DFT results

surface reaction CH₃OH_ads → CH₂OH_ads + H_ads on Ru(0001) with 9.8 × 10¹⁴ cm⁻² of preadsorbed CO, surface cell area 1.02 nm² by harmonic transition-state theory on r2SCAN+rVV10//rev-vdW-DF2 (remark: the same calculation in rev-vdW-DF2 missed its lab check on clean surfaces' barriers) → log10 of the forward rate constant in s⁻¹ (200 °C) 2.1, log10 of the forward rate constant in s⁻¹ (300 °C) 3.9, log10 of the forward rate constant in s⁻¹ (400 °C) 5.2, log10 of the backward rate constant in s⁻¹ (300 °C, per site at unit coverages) 4.0
the reaction HCOOH* → HCO* + OH* on Mo(321) precovered with 6.3 Br per nm², 1.11 nm² cell by harmonic transition-state theory on RPBE//rev-vdW-DF2 → log10 of the backward rate constant in s⁻¹ (300 °C, per site at unit coverages) -5.0
initially bare (111) surface of Cu₂O after replacing 7.3 O per nm² with 2 Cl each, reaction O(surface) + 2 HCl(g) → 2 Cl(surface) + H2O(g), 1.24 nm² surface cell by RPBE//r2SCAN+rVV10 (remark: not checked against measurements; a rebuilt layer, which a real surface needn't reach) → mean reaction energy (from zero up to this coverage) -1.50 eV, mean reaction energy (from 4.8 per nm² up to this coverage) -1.01 eV
Ge(100)-(2×1) with OH-Ge-Ge-H dimers, all oriented the same way along the row, reaction O-H* + ZrCp(NMe2)3 → O-Zr(C5H5)(NMe2)2* + HNMe2 (first ligand exchange), 1.28 nm² surface cell by HSE06-D3(BJ)//r2SCAN+rVV10 (remark: not checked against measurements) → adsorption energy before reaction (negative if bound) -1.10 eV, reaction energy (from the separated reactants to the separated products) -1.67 eV, reaction energy (from the separated reactants to the separated products, at the best site found) -1.78 eV, reaction energy (from the separated reactants to the adsorbed products, before desorption) -2.32 eV, desorption energy of the gaseous product 0.65 eV